Formula & Space group & Case & Method & Remark & Result & measured \\
\hline
trigonal K$_2$PtSi$_2$ & #164 & (11-20) facet, 5.7 Å film & HSE & - & electron affinity 2.43 eV & - \\
tetragonal La$_2$MgZn & #123 & - & GGA-PBEsol & doubtful: it includes the strain energy of another functional's geometry & excess enthalpy over a mechanical mixture of Pm-3m LaZn and Pm-3m LaMg 30.87 meV atom⁻¹ & - \\
rhombohedral InAlAsSb & #160 & neutral Al on the Sb site, 28-atom cell & GGA-PBE & - & theoretical E$_{LUMO}$ − E$_{HOMO}$ 0.000 eV & - \\
orthorhombic Lu$_2$InAl$_2$As & #38 & (010) facet, 4.2 Å film & PBE+D3 & - & work function 3.67 eV & - \\
chalcopyrite AgGaSe$_2$ & - & substitutional S on the Se site, 1 in 16 & GGA-PBE & - & unit-cell parameter a 6.035 Å; lattice parameter c 11.24 Å; mean distance between the dopant and its 4 nearest neighbours 2.458 Å; ΔV$_{atom}$/V$_{atom}$ -0.921 % & - \\
4H-Ge & - & (0001) facet, 20.0 Å film, hydrogen-capped & LDA & - & work function 4.24 eV & - \\
monoclinic VNbSe$_5$ & #10 & - & r²SCAN & - & theoretical energy band gap 0.00 eV & - \\
Ti2CO2 & I-4m2 & (100) surface, 8.2 Å film & GGA-PBEsol & - & electron affinity 4.01 eV & - \\
Y2ScAlO6 & R-3 & - & GGA-PBE & - & hole effective mass (harmonic mean over directions) 0.993 m_0; Hill shear modulus 77.22 GPa; polycrystalline Young's modulus (Hill) 196.2 GPa; single-crystal elastic constant C11 315.5 GPa; single-crystal elastic constant C12 126.7 GPa; single-crystal elastic constant C13 51.78 GPa & - \\
4H-SnS2 & P63mc & sheet, 1 layer & PBE0@PBE & - & electron affinity 4.60 eV & SnS2 (P-3m1): electron affinity = 4.24 eV \\
orthorhombic TaMo$_2$ & #63 & (001) facet, 6.7 Å film & GGA-PBEsol & - & work function 4.73 eV & - \\
rock-salt ZnO & Fm-3m & (110) surface, 15.1 Å film & WC & doubtful: it includes the strain energy of another functional's geometry & specific surface energy 1.61 J/m2 & - \\